Calculated properties

Formula & System & Theory & Remark & Result \\
\hline
Si(100)-(2×1) with one OH and one H on each dimer, all OH on the same side of the dimer row & etch step (*Si)2(*SiH)Si(OH) + HF(g) + HF(g) → (*Si)(*SiH)SiF(OH) + *SiH + HF(g) (HF breaking the Si-Si back bond, with a second HF as the proton's relay), 1.18 nm² supercell & rev-vdW-DF2//r2SCAN+rVV10 & r2SCAN+rVV10 missed its lab check on barriers & ΔE‡ relative to the adsorbed state 1.56 eV; energy of the transition state relative to the isolated reactants 0.15 eV; barrier for the reverse step, starting from the adsorbed products 1.26 eV \\
silylated alpha-cristobalite SiO₂ (101) surface, 2.4 O-SiMe3 and 2.4 OH per square nanometer & etch step (*O)Si(CH3)3 + COF2(g) → (*O)SiF(CH3)2 + CH3(COF)(g) (COF2 replacing CH3), 1.63 nm² supercell & RPBE//r2SCAN+rVV10 & r2SCAN+rVV10 missed its lab check on barriers; the saddle may be that of another motion & ΔE‡ relative to the adsorbed state 1.61 eV; energy of the transition state relative to the isolated reactants 1.95 eV; barrier for the reverse step, starting from the adsorbed products 3.84 eV; overall barrier including desorption (largest rise from any state to a later one) 1.95 eV \\